r2SCAN+rVV10 gives Ti-doped tetragonal HfO2 (P42/nmc) with 6.25% of the cation sites substituted (polar-phase (001) in-plane lattice, ε∥ = -1%, this phase in its lowest-energy epitaxial orientation, single quasirandom Hf30Ti2O64 supercell) (remark: the tetragonal cell is distorted, and is tetragonal only on average) a mean Ti charge state from Bader partitioning, positive for electron loss of 2.36 e, a mean Hf charge state from Bader partitioning, positive for electron loss of 2.73 e and a mean O charge state from Bader partitioning, positive for electron loss of -1.35 e.